With r2SCAN+rVV10, we obtain for a neutral missing W atom (next to 6 S) in ordered W$_{0.5}$Mo$_{0.5}$SeS (space group No. 156) (36-atom simulation cell, with respect to the elemental phases) a defect formation energy of 5.73 eV.
Calculations on Ba2ZnMoO6 (space group Fm-3m) with PBEsol0 yield a calculated bandgap of 4.27 eV.
Calculations on a Sn substitutional on Sb in GeSbScTe$_{4}$ (space group No. 160) (substituted fraction x = 1/4) with MACE-MPA-0 (machine-learned potential) (remark: doubtful: it includes the strain energy of another functional's geometry) yield a ΔE$_{sub}$ of -0.64 eV.
With GGA-PBEsol, we obtain for a (001) film of hafnium(IV) carbide (HfC) (about 9 Å thick, with tantalum in place of the outermost hafnium) a DOS near E$_{F}$ (about ±0.2 eV) of 0.188 states/eV per atom.
Calculations on a B substitutional on C (site 3 of 3) in C$_{5}$Nb$_{2}$Si$_{3}$ (space group No. 44) (20% B-doped) with r²SCAN yield a cell length a of 3.179 angstrom, a b of 16.73 angstrom, a c-axis lattice parameter of 4.613 angstrom, an average of the 4 shortest interatomic distances from the doping site of 2.105 angstrom and a relative change in mean atomic volume of 3.231 %.
Calculations on As$_{2}$BGa (11$\bar{2}$0) (space group No. 160) (7.4 Å thick layer) with SCAN yield an electron affinity χ of 4.39 eV.
Calculations on indium monophosphide (InP) with PBE0@PBE yield a calculated width of the largest electronic gap close to E$_{F}$ of 1.992 eV and a calculated E$_{gap}$ (HOMO-LUMO) of 1.992 eV. Experiment gives InP (F-43m) a band gap of 1.34 eV (zincblende, 300 K, direct).
Calculations on rock-salt ScP (space group Fm-3m) with GGA-PBEsol yield a cell length a of 5.251 angstrom, a ρ$_{calc}$ of 3.483 g/cm^3, a ⟨d$_{NN}$⟩ of 2.625 angstrom and a minimum nearest-neighbour distance of 2.625 angstrom. Experiment gives it a = 5.312 Å (NaCl type) and a density of 3.28 g/cm³ (X-ray).